Computed values

compound, symmetry, system, method, remark, result
PdPbI6, R-3m, +1.5% biaxial strain in the (0001) plane, HSE06 hybrid DFT, "doubtful: the k-mesh, or the interpolation on it, may be too coarse", DOS within ~0.2 eV of EF 0.106 states/eV per atom
rammelsbergite (NiAs2), Pnnm, +2.25% biaxial strain in the (001) plane, WC+SOC, -, DOS within ~0.2 eV of EF 0.426 states/eV per atom
CsLaGe2O6, P4/mmm, -, DFT (PBEsol), -, DOS within ~0.2 eV of EF 0.141 states/eV per atom
1T-TaS2, P-3m1, -, rev-vdW-DF2, -, DOS within ~0.2 eV of EF 0.493 states/eV per atom; average Fermi velocity 5.331 10⁵ m/s; Voigt–Reuss–Hill shear modulus 36.53 GPa; VRH Young's modulus 87.84 GPa; c11 176.1 GPa; c12 32.56 GPa
CaFeGe2, Cmcm, -, DFT-LDA, -, DOS within ~0.2 eV of EF 0.884 states/eV per atom; largest atomic spin magnetic moment 1.577 Bohr magnetons
Mo4Pt5Pd, P4/mmm, -, HSE06 hybrid DFT, -, DOS within ~0.2 eV of EF 0.589 states/eV per atom
Zr4Ni, Fmmm, on the lattice of Nb4Ni, r2SCAN meta-GGA, -, DOS within ~0.2 eV of EF 1.121 states/eV per atom
MgCd2Hg2Te5, C2/m, -, r2SCAN meta-GGA, -, DOS within ~0.2 eV of EF 0.414 states/eV per atom
WC-type ZrTe, -, -3% uniaxial strain along [1-100], AM05, -, DOS within ~0.2 eV of EF 0.151 states/eV per atom; average Fermi velocity 3.195 10⁵ m/s
TiTaCo3Ir, R3m, -, HSE06 hybrid DFT, -, DOS within ~0.2 eV of EF 0.513 states/eV per atom; spin polarization near the Fermi level 19.07 %; largest atomic spin magnetic moment 2.025 Bohr magnetons
HfNiGa, P-62m, +3% biaxial strain in the (0001) plane, SCAN, -, DOS within ~0.2 eV of EF 0.414 states/eV per atom
Zr2Ni4ZnAl, P-3m1, -, M06-SX, -, DOS within ~0.2 eV of EF 0.428 states/eV per atom
MnP-type IrSi, -, +1.5% biaxial strain in the (001) plane, HSE06 hybrid DFT, -, DOS within ~0.2 eV of EF 0.295 states/eV per atom
W2Mo2CrC5, Amm2, -1.5% biaxial strain in the (001) plane, r2SCAN-L, -, DOS within ~0.2 eV of EF 0.204 states/eV per atom
RbIrSbO6, P312, on the lattice of RbIrAsO6, DFT (PBEsol), -, DOS within ~0.2 eV of EF 0.921 states/eV per atom
Pt3Au7, Amm2, on the lattice of Pt3Pd7, r2SCAN meta-GGA, -, DOS within ~0.2 eV of EF 0.396 states/eV per atom
Sc3AlO, Pm-3m, -1.5% biaxial strain in the (111) plane, r2SCAN-L, -, DOS within ~0.2 eV of EF 0.659 states/eV per atom; total energy per atom referenced to zero strain 6.230 meV atom⁻¹; half-trace of the in-plane stress tensor (compression negative) -3.637 GPa
A15 V3Al, -, "+1.5% biaxial strain in the (001) plane, other dimensions held", BEEF-vdW, -, DOS within ~0.2 eV of EF 1.959 states/eV per atom; total energy per atom referenced to zero strain 5.317 meV atom⁻¹; half-trace of the in-plane stress tensor (compression negative) 4.310 GPa
FeAu2Ga, Fm-3m, -, r2SCAN meta-GGA, not the ground state, DOS within ~0.2 eV of EF 0.631 states/eV per atom; average Fermi velocity 4.891 10⁵ m/s; spin polarization near the Fermi level -58.34 %; largest atomic spin magnetic moment 3.177 Bohr magnetons
La4Ag2PbGa, R-3m, +2.4% uniaxial strain along [11-20], r2SCAN meta-GGA, -, DOS within ~0.2 eV of EF 0.964 states/eV per atom; total energy per atom referenced to zero strain 1.821 meV atom⁻¹; uniaxial normal stress (compression negative) 0.918 GPa
ZnRhTe, F-43m, on the lattice of MnRhTe, PBEsol+SOC, -, DOS within ~0.2 eV of EF 0.448 states/eV per atom
Cd2Pd6B, Fm-3m, -, HSE06 hybrid DFT, -, DOS within ~0.2 eV of EF 0.190 states/eV per atom
CaPdAgSn2, I-4m2, -, DFT (PBEsol), -, DOS within ~0.2 eV of EF 0.468 states/eV per atom
VNbCN, C2/m, at 3 GPa, DFT-LDA, -, DOS within ~0.2 eV of EF 0.392 states/eV per atom
CrIr3, Pm-3m, +0.75% shear strain between [110] and [001], r2SCAN meta-GGA, -, DOS within ~0.2 eV of EF 0.676 states/eV per atom; average Fermi velocity 6.007 10⁵ m/s; spin polarization near the Fermi level 40.46 %; largest atomic spin magnetic moment 2.460 Bohr magnetons; total energy per atom referenced to zero strain 0.646 meV atom⁻¹; shearing stress 1.977 GPa
Cr6AlP, Pm-3, -, vdW-DF-cx, -, DOS within ~0.2 eV of EF 0.655 states/eV per atom
TaMoS2Se2, -, freestanding sheet, r2SCAN meta-GGA, -, DOS within ~0.2 eV of EF 0.450 states/eV per atom
V4CrRu3, P4/mmm, on the lattice of V4CrFe3, DFT (PBEsol), -, DOS within ~0.2 eV of EF 0.897 states/eV per atom
Cr2CoB2, Immm, -, LAK, -, DOS within ~0.2 eV of EF 0.690 states/eV per atom
ScGeSe3, Cmc21, -, rev-vdW-DF2, -, DOS within ~0.2 eV of EF 0.291 states/eV per atom
Zr2MoSi2, P4/mbm, +1.8% shear strain between [110] and [001], r2SCAN meta-GGA, -, DOS within ~0.2 eV of EF 0.340 states/eV per atom; total energy per atom referenced to zero strain 2.400 meV atom⁻¹; shearing stress 2.486 GPa
SnMo2Se4Te2, Cm, -, BEEF-vdW, -, DOS within ~0.2 eV of EF 0.329 states/eV per atom